DFT results

Crystal, Space group, System, Theory, Remark, Lowest stable net charge [e]
2H-WSe2, P63/mmc, H in an interstitial position, r²SCAN+rVV10 with HSE06 band edges, a charge may not be stable; not checked against measurements, -1
B3 AlSb, -, Ta at the Al position, hybrid DFT (HSE06), a charge may not be stable; a further charge may be stable, -2
2H-MoSe2, P63/mmc, Ga at the Mo position, r²SCAN+rVV10 with HSE06 band edges, a charge may not be stable; this method missed its lab check, -3
ZB InAs, -, Nb at the In position, r²SCAN+rVV10 with HSE06 band edges, this method missed its lab check, 0.00
cubic BN, -, Cl at the N position, r²SCAN with HSE06 band edges, a charge may not be stable, -2
c-BP, -, W in an interstitial position, hybrid DFT (HSE06), a lower state may be missing; this method missed its lab check, 0.00
3R-MoS2, R3m, interstitial Ru, hybrid DFT (HSE06), a lower state may be missing; a charge may not be stable; this method missed its lab check, -2
GaAl7N8, Cm, "H on N's site, an ordered alloy, on the 4b site with 3 Al + 1 Ga neighbours at a mean 1.90 Å", r²SCAN with HSE06 band edges, a charge may not be stable; a further charge may be stable, -2
sapphire (Al2O3), -, Mo at the Al position, DD-RSH-CAM, a charge may not be stable; a further charge may be stable, -5
MgO, Fm-3m, Se on O's site, r²SCAN with HSE06 band edges, a further charge may be stable, 0.00
rhombohedral YOF, -, H at the F position, r²SCAN with HSE06 band edges, the carriers may be the host's own; a charge may not be stable, -2
bixbyite In2O3, -, Ag in an interstitial position, hybrid DFT (HSE06), a lower state may be missing; this method missed its lab check, 0.00